Computed values

At the ωB97M-V//r2SCAN+rVV10 level, the reaction Hf* + 4 F* + C2H6(g) → Hf vacancy + HfF3(C2H5)(g) + HF(g) at a top Hf atom (originally bonded to 5 F and 1 O) on a-HfO2 with 6.7 F/nm² (A = 1.19 nm² per surface cell) (remark: r2SCAN+rVV10 missed its lab check on which materials etch; one patch of a glass that a learned potential made; the surface is metastable, as it has a lower form) shows an overall reaction energy per atom removed of 6.79 eV.
According to r2SCAN-D4//ωB97X-D3(BJ), the gas-phase ion-pair formation e⁻ + SeCl(SH) → Se(SH)⁺ + Cl⁻ + e⁻ (remark: not checked against measurements; a ground state's spin is unsure) has a thermochemical threshold energy at 0 K of 7.87 eV.
At the r2SCAN-D4//ωB97X-D3(BJ) level, the gas-phase ion-pair formation e⁻ + Pt(CO)2(NH3) → Pt(CO)2⁻ + NH3⁺ + e⁻ (remark: not checked against measurements) shows a thermochemical threshold energy at 0 K of 9.33 eV.
At the r2SCAN+rVV10//rev-vdW-DF2 level, the (CH3)3CN adlayer on the N-terminated ε-TaN(10-11) surface (lateral cell area: 1.96 nm²) (remark: not checked against measurements) shows a mean formation energy per adsorbate (3.6 per nm², against CH4(g), NH3(g) and H2(g)) of 0.99 eV.